compound	symmetry	functional	remark	bulk modulus [GPa]
AgIn12Bi6	R-3	SevenNet-0 (machine-learned potential)	doubtful: it relaxed to a cell whose proportions differ from the given one's by over 8%	33